{"compound": "Al₅Ag₁₂Ba₂", "space_group": "No. 166", "method": "r²SCAN", "imaginary dielectric function ε2 (interband only) at 0.5 eV": 101, "imaginary dielectric function ε2 (interband only) at 0.75 eV": 77, "imaginary dielectric function ε2 (interband only) at 1 eV": 52, "imaginary dielectric function ε2 (interband only) at 1.25 eV": 34, "imaginary dielectric function ε2 (interband only) at 1.5 eV": 22, "imaginary dielectric function ε2 (interband only) at 2 eV": 14}
{"compound": "Ga₂Ba₃Ge₂", "space_group": "No. 12", "method": "r²SCAN", "imaginary dielectric function ε2 (interband only) at 0.5 eV": 23, "imaginary dielectric function ε2 (interband only) at 0.75 eV": 21, "imaginary dielectric function ε2 (interband only) at 1 eV": 14, "imaginary dielectric function ε2 (interband only) at 1.25 eV": 11, "imaginary dielectric function ε2 (interband only) at 1.5 eV": 12, "imaginary dielectric function ε2 (interband only) at 2 eV": 13}
{"compound": "Ta4NiAl", "space_group": "P4/mcc", "method": "r²SCAN", "imaginary dielectric function ε2 (interband only) at 3 eV": 17, "imaginary dielectric function ε2 (interband only) at 5 eV": 11}
{"compound": "HfTi3C2As2", "space_group": "P3m1", "method": "r²SCAN", "imaginary dielectric function ε2 (interband only) at 3 eV": 15, "imaginary dielectric function ε2 (interband only) at 5 eV": 11}